DFT (PBEsol) predicts that La2O6ScY [Cm] (remark: doubtful: it includes the strain energy of another functional's geometry) has an energy of mixing from LaYO3 and LaScO3 in the C2/m structure of 35.76 meV/atom.